DFT results

TaCuGe (space group P63/mmc) | PBEsol | formation energy from the elements -0.1 eV per atom
LiInSeS (space group I2_12_12_1, no. 24) | SevenNet-l3i5 (machine-learned potential) | formation energy from the elements -0.9 eV per atom
BaGeP (space group P-6m2, no. 187) | r²SCAN-L | formation energy from the elements -0.6 eV per atom
ScTiRu intermetallic (space group P-62m, no. 189) | r2SCAN | formation energy from the elements -0.4 eV per atom